| Compound | Symmetry | Case | Functional | Remark | Result |
|---|---|---|---|---|---|
| SnC | Pnnm | (001) surface, 5.3 Å film | PBE | - | E_vac − EF 4.35 eV |
| Al₃PAs₂ | C222 | - | PBE | - | length of lattice vector a 5.659 angstrom; lattice parameter b 16.97 angstrom; unit-cell parameter c 5.660 angstrom |
| TaW2 | P-3m1 | (10-10) surface, 15.8 Å film | r²SCAN | doubtful: it includes the strain energy of another functional's geometry | γ_surf 3.60 J/m^2 |
| Ag₂CuAl₃ intermetallic | P3m1 | neutral Cu vacancy (V(Cu)), 24-site supercell | PBE | - | average outward displacement of the defect's nearest neighbors -0.030 angstrom; largest displacement of a host atom 0.072 angstrom |
| Cd₄S₂TeSe | Pmm2 | Cl replacing Se (Cl(Se)), sublattice concentration 1/4 | r²SCAN | - | length of lattice vector a 4.344 angstrom; lattice parameter b 8.659 angstrom; unit-cell parameter c 6.141 angstrom; ⟨dNN⟩ (dopant site, 4-fold coordination) 2.802 angstrom; relative change in volume per atom 1.158 % |
| TiSi (titanium monosilicide) | - | slab model of the (100) surface, thickness ≈ 7 Å, Zr substituted for the outermost Ti | PW91 | - | mean density of states in a window of roughly ±0.2 eV centred on EF 0.584 states/eV per atom |
| Ti₂CN | R-3m | neutral N vacancy (V(N)), pure-element reservoirs, 28-atom supercell | vdW-DF2 | doubtful: it includes the strain energy of another functional's geometry | ΔEf 2.85 eV |
| calcium cobalt titanium oxide Ca₃CoTiO₆ | R-3c | - | PBEsol | - | largest local spin magnetic moment μ_spin 2.458 Bohr magnetons |
| hafnium zirconium sulfide Hf₂ZrS₆ | C2/m | - | PBE+D3(BJ) | without LO-TO splitting | highest optical phonon frequency at Γ 336 1/cm |
| CoCuSi4 | R-3m | - | BLYP | doubtful: it includes the strain energy of another functional's geometry | formation energy from the elements 0.13 eV/atom |
| iron germanide Fe₃Ge | Pm-3m | (111) slab, 10.5 Å thick | PBEsol | - | mean density of states in a window of roughly ±0.2 eV centred on EF 0.643 states/eV per atom; spin polarization near the Fermi level -50.04 %; largest local spin magnetic moment μ_spin 2.316 Bohr magnetons |
| rock-salt lead monosulfide | - | As replacing S (As(S)), sublattice concentration 1/16 | r²SCAN | - | length of lattice vector a 5.970 angstrom; ⟨dNN⟩ (dopant site, 6-fold coordination) 2.973 angstrom; relative change in volume per atom -0.238 % |